Task: estimate the r²SCAN with HSE06 band edges result for a nitrogen atom occupying a sulfur lattice site (NS) in BaPd2S4 [P21/m] (Wyckoff site 2e at 0.03, 0.25, 0.79, growth conditions giving the lowest defect formation energy).
Answer: E_form (EF at midgap) 3.02 eV

Task: estimate the r²SCAN with HSE06 band edges result for an oxygen vacancy (VO) in clinoenstatite (MgSiO3) [P21/c] (4e (0.39, 0.22, 0.51)) (remark: further charges may be stable).
Answer: number of unpaired electrons (q = +2) 0.00, number of unpaired electrons (q = 0) 0.00 and number of unpaired electrons (q = -1) 1

Q: What does r²SCAN+rVV10 give for the (100) MnSn4Te5 surface [I4] (Sn-terminated, with Te beneath, from the bulk band edges)?
A: The electron affinity χ is 4.0 eV.

Task: estimate the HSE result for the (001) stannite CuZn2GaSe4 surface (terminated by half a layer of Zn, with 2 Se beneath, from the bulk band edges).
Answer: electron affinity χ 3.7 eV

Task: estimate the r²SCAN result for the (10-10) Zr9Mo4B surface [P63/mmc] (terminated by half a layer of Zr, with 2 Zr and 2 Zr beneath and, on the other side, terminated by half a layer of Zr, with B beneath).
Answer: average surface energy of the two slab faces 2.01 J/m² and mean tensile surface stress τ (in-plane average) 1.5 N/m

Q: What does r²SCAN with HSE06 band edges give for a holmium atom occupying a magnesium lattice site (HoMg) in antifluorite Mg2Sn?
A: The number of unpaired electrons outside 4f shells in charge state +1 is 0.00 and the number of unpaired electrons outside 4f shells in charge state 0 is 1.

Task: estimate the HSE result for a complex of a tantalum atom occupying a tungsten lattice site and a nitrogen atom occupying a selenium lattice site (TaW–NSe) in 2H-WSe2.
Answer: pair binding energy for N_Se^× + Ta_W′ + h⁺ → (N_Se–Ta_W)^× (positive = bound) 0.41 eV, pair binding energy for N_Se^× + Ta_W′ → (N_Se–Ta_W)′ (positive = bound) 0.06 eV and pair binding energy for N_Se′ + Ta_W′ → (N_Se–Ta_W)′′ (positive = bound) -0.44 eV

Task: estimate the DD-RSH-CAM result for the indium self-interstitial (In_i) in Ba2In2O5 [Ima2].
Answer: trap level Et − Ev (3+/+) 2.59 eV and trap depth Ec − Et (3+/+) 0.68 eV

Task: estimate the r²SCAN+rVV10 result for the (011) K3AsS4 surface [Pnma] (terminated by half a layer of S, with S beneath, from the bulk band edges).
Answer: electron affinity χ 3.2 eV

Q: What does r²SCAN+rVV10 with HSE06 band edges give for antisite vanadium on the niobium sublattice in Cu6NbVTe8 [P-42m] (Δμ at the growth limit of lowest defect ΔHf)?
A: The E_form (EF at midgap) is -0.01 eV.

Task: estimate the r²SCAN result for the (100) CoPSe surface [Pbca] (PSe-terminated, with Co beneath).
Answer: occupied surface-state energy relative to the VBM 0.13 eV, onset of empty surface states below the bulk CB edge 0.21 eV and directionally averaged tensile surface stress -0.3 N/m

Q: What does r²SCAN give for a substitutionally disordered alloy of Ni3Ge0.5Sn0.5 [Pm-3m]?
A: The average nearest-neighbor distance d(Ni–Ge) is 2.52 Å and the average nearest-neighbor distance d(Ni–Sn) is 2.59 Å.

Task: estimate the r²SCAN with HSE06 band edges result for Cl on O's site in GaAl3O6 [R-3] (site 18f at 0.0 0.31 0.13).
Answer: emission linewidth at 300 K for hole capture by the 0 charge state 0.89 eV

Q: What does r²SCAN+U give for In2VO5 [Pna21]?
A: The theoretical Eg (direct) is 1.15 eV.

Q: What does r²SCAN+rVV10 give for CuCrP2Se6 [C2]?
A: The magnetic moment at the Cr site is 2.92 Bohr magnetons.

Q: What does r²SCAN+rVV10 give for a neutral Cs vacancy in Cs3BP2 [C2/c] (site 4e at 0 0.16 0.25, Cs-rich)?
A: The formation energy E_f is 2.4 eV.